First-principles data

Crystal, System, Theory, Remark, Result
"O₂ adsorption complex on hydroxylated wz-ZnO(101̄0) (3.0 terminal OH/nm², 3.0 bridging OH/nm², 3.0 H₂O/nm²)", "coverage 0.75 per nm², intact", HSE06-D3//r²SCAN+rVV10, not checked against measurements, "electronic adsorption energy ΔE_ads, exothermic negative -0.12 eV"
"AlMe2Cl adsorbed on Ge(110), with one H on each top Ge atom", "coverage 0.74 per nm², intact", HSE06-D3//r²SCAN+rVV10, "not checked against measurements; counts from the monomer, though the vapour can be largely dimers", "electronic adsorption energy ΔE_ads, exothermic negative -0.67 eV"
"BuOH adsorbed on hydroxylated anatase TiO2(001), with 4.7 terminal OH per nm²", "coverage 0.78 per nm², intact", RPBE-D3//r²SCAN+rVV10, not checked against measurements; the real surface's reconstruction is left out, "electronic adsorption energy ΔE_ads, exothermic negative -0.81 eV"
ZnEt2 adsorbed on amorphous HfO2 with 6.7 OH per nm², "coverage 0.84 per nm², intact", RPA+rSE@PBEsol//r²SCAN+rVV10, "not checked against measurements; one small patch, and a learned potential made the glass", "electronic adsorption energy ΔE_ads, exothermic negative -1.02 eV"
"EtCOOH adsorbed on W(110), with half a layer of O in threefold hollows (2×1)", "coverage 0.88 per nm², intact", r²SCAN+rVV10, not checked against measurements, "electronic adsorption energy ΔE_ads, exothermic negative -1.39 eV"
EtOH adsorbed on β-Si3N4(0001) with 6.0 F and 6.0 NH per nm², "coverage 0.67 per nm², intact", r²SCAN+rVV10, not checked against measurements, "electronic adsorption energy ΔE_ads, exothermic negative -0.58 eV"
"adsorbed TaCl₅ on hydroxylated alpha-Al₂O₃(0001), 15.3 bridging OH/nm²", "coverage 0.73 per nm², intact", RPBE-D3//r²SCAN+rVV10, not checked against measurements; a bond of the surface opens, "electronic adsorption energy ΔE_ads, exothermic negative -1.32 eV"
Ni/Si-terminated NiSi(111) with adsorbed SiCl₃CH₂CHCH₂, -, r²SCAN+rVV10//rev-vdW-DF2, the same calculation in rev-vdW-DF2 missed its lab check, "adsorbate binding energy (negative = attractive) -2.05 eV; E_form using CH₄, SiH₄, HCl and H₂ gases as references -1.38 eV"
Zr(NEtMe)4 adsorbed on α-cristobalite SiO2(101) with 4.9 single silanols per nm², "coverage 0.61 per nm², intact", rev-vdW-DF2//r²SCAN+rVV10, "the same calculation in r2SCAN+rVV10 missed its lab check; at best metastable, as a reacted form is lower in r2SCAN+rVV10", "electronic adsorption energy ΔE_ads, exothermic negative -1.00 eV"
O₃ adsorbed on CH₂CHCH₂-precovered Rh(111) with 2.0 CH₂CHCH₂ per nm², 1.01 nm² cell, r²SCAN+rVV10//rev-vdW-DF2, "the same calculation in rev-vdW-DF2 missed its lab check on clean surfaces; a stray imaginary mode, so a lower structure may lie near; an adsorbed state may be short-lived; it may split as it lands; the slab's lower magnetic state isn't used", adsorbate binding energy (negative = attractive) -3.32 eV
"CH4 adsorbed on bare CoSi2(111), ending in a Si-Co-Si trilayer", "coverage 0.91 per nm², intact", rev-vdW-DF2, not checked against measurements, "electronic adsorption energy ΔE_ads, exothermic negative -0.12 eV"
"trimethyl(pyrrolidino)silane adsorbed on 4H-SiC(0001), with one OH on each top Si atom", "coverage 1.02 per nm², intact", ωB97M-V//r²SCAN+rVV10, not checked against measurements; an idealized termination, "electronic adsorption energy ΔE_ads, exothermic negative -0.76 eV"
N2 adsorbed on Mo(110), -, rev-vdW-DF2, this method missed its lab check, adsorbate binding energy (negative = attractive) -1.61 eV; formation energy relative to NH₃(g) and H₂(g) 0.08 eV
"HCl adsorbed on Si(111), with one OH on each top Si atom", "coverage 0.87 per nm², intact", RPBE-D3//r²SCAN+rVV10, "not checked against measurements; partly dissociated, with a bond stretched by over 18%; an idealized termination", "electronic adsorption energy ΔE_ads, exothermic negative -0.41 eV"
Al(CH₃)₃ on the Al/Ni-terminated (110) facet of NiAl after preadsorption of 3.7 Cp rings per nm², 1.64 nm² cell, rev-vdW-DF2, this method missed its lab check on clean surfaces; it may split as it lands, adsorbate binding energy (negative = attractive) -0.68 eV
"SiH4 adsorbed on TiN(111), with a full layer of O in the places of the next N", "coverage 1.08 per nm², intact", vdW-DF2, not checked against measurements; an idealized termination, "electronic adsorption energy ΔE_ads, exothermic negative -0.21 eV"
Al/Ir-terminated IrAl(110) with adsorbed AlH₃, -, optB88-vdW//rev-vdW-DF2, the same calculation in rev-vdW-DF2 missed its lab check; a bond is so stretched that an adsorbate may be little more than its pieces, adsorbate binding energy (negative = attractive) -3.50 eV; ΔEf vs. Al(s) and H₂(g) -2.29 eV
"CF2 adsorbed on hydroxylated monoclinic ZrO2(-111), with 4.5 bridging OH per nm²", "coverage 0.75 per nm², intact", RPA@PBEsol//r²SCAN+rVV10, "not checked against measurements; at best metastable, as a reacted form is lower in r2SCAN+rVV10", "electronic adsorption energy ΔE_ads, exothermic negative -1.37 eV"
ethanol on the clean Al(111) surface, "coverage 0.91 per nm², intact", rev-vdW-DF2, the same calculation in r2SCAN+rVV10 missed its lab check, "electronic adsorption energy ΔE_ads, exothermic negative -0.58 eV"
Ru(acac)3 on Ru(0001) with 12.6 preadsorbed Si atoms per nm², "1.59 nm² cell, acac: acetylacetonate", optB88-vdW//rev-vdW-DF2, the same calculation in rev-vdW-DF2 missed its lab check on clean surfaces; the surface itself rearranges; an adsorbed state may be short-lived; the layer has a lower arrangement that the search missed; the search may have missed a lower arrangement of the layer, adsorbate binding energy (negative = attractive) -1.13 eV
AlCl₃/γ-TiAl(110) (Al-terminated), -, r²SCAN+rVV10//rev-vdW-DF2, the same calculation in rev-vdW-DF2 missed its lab check; the slab's lower magnetic state isn't used, "adsorbate binding energy (negative = attractive) -2.12 eV; formation energy (reference species: Al(s), HCl(g), H₂(g)) -5.25 eV"
CH₃NCH₂(ads) on Cu(111), -, RPBE//rev-vdW-DF2, the same calculation in rev-vdW-DF2 missed its lab check, "adsorbate binding energy (negative = attractive) -0.04 eV; formation energy relative to CH₄(g), NH₃(g) and H₂(g) 3.28 eV"
CO/hydroxylated β-Ga₂O₃(010) with terminal and bridging OH coverages of 5.8 and 5.8 nm⁻² respectively, "coverage 0.73 per nm², intact", rev-vdW-DF2//r²SCAN+rVV10, not checked against measurements, "electronic adsorption energy ΔE_ads, exothermic negative -0.23 eV"
Al(N(CH3)2)3 adsorbed on Al/Co-terminated CoAl(110), -, rev-vdW-DF2, this method missed its lab check, "adsorbate binding energy (negative = attractive) -2.55 eV; energy of formation from Al(s), CH₄(g), NH₃(g) and H₂(g) 2.42 eV"
H₂O on a single free h-BN sheet, "coverage 0.74 per nm², intact", ωB97M-V//r²SCAN+rVV10, not checked against measurements, "electronic adsorption energy ΔE_ads, exothermic negative -0.14 eV"
adsorbed SiF₂ on the Si₀.₅Ge₀.₅(100)-2×1 surface with singly H-terminated dimers (one H per dimer atom), "coverage 0.82 per nm², intact", ωB97M-V//r²SCAN+rVV10, "not checked against measurements; one random arrangement of the alloy; at best metastable, as a reacted form is lower in r2SCAN+rVV10", "electronic adsorption energy ΔE_ads, exothermic negative -0.27 eV"
Al(CH3CH(CH2)CH3)3 adsorbed on Al-terminated θ-CuAl2(001) precovered with 1.1 acac per nm², "1.83 nm² cell, acac: acetylacetonate", optB88-vdW//rev-vdW-DF2, the same calculation in rev-vdW-DF2 missed its lab check on clean surfaces; the surface itself rearranges, adsorbate binding energy (negative = attractive) -1.92 eV
TaH3Cp2 adsorbed on Si-terminated TaSi2(10-12), -, rev-vdW-DF2, this method missed its lab check, "adsorbate binding energy (negative = attractive) -1.38 eV; formation energy (reference species: Ta(s), CH₄(g), H₂(g)) 9.50 eV"
CO₂ adsorbed on CO-precovered Ir(111) with 5.8 CO per nm², 1.03 nm² cell, RPBE//rev-vdW-DF2, the same calculation in rev-vdW-DF2 missed its lab check on clean surfaces, adsorbate binding energy (negative = attractive) 0.06 eV; adsorption energy relative to that on the clean surface (positive = destabilized) -0.05 eV
HfCl₄ precursor or reactant on an unpassivated β-Mo₂N(001) surface, "coverage 0.69 per nm², intact", vdW-DF2, "the same calculation in r2SCAN+rVV10 missed its lab check; the surface is metastable, as it has a lower form", "electronic adsorption energy ΔE_ads, exothermic negative -2.53 eV"
HN(CH3)2 adsorbed on Si-terminated NiSi2(111), -, r²SCAN+rVV10//rev-vdW-DF2, the same calculation in rev-vdW-DF2 missed its lab check, "adsorbate binding energy (negative = attractive) -1.34 eV; formation energy relative to CH₄(g), NH₃(g) and H₂(g) 0.77 eV"
SiH2(NEt2)2 adsorbed on amorphous InGaZnO4 with 6.9 OH per nm², "coverage 0.43 per nm², intact", RPBE-D3//r²SCAN+rVV10, "not checked against measurements; one small patch, and a learned potential made the glass; the surface is metastable, as it has a lower form; at best metastable, as a reacted form is lower in r2SCAN+rVV10; a bond of the surface opens", "electronic adsorption energy ΔE_ads, exothermic negative -1.53 eV"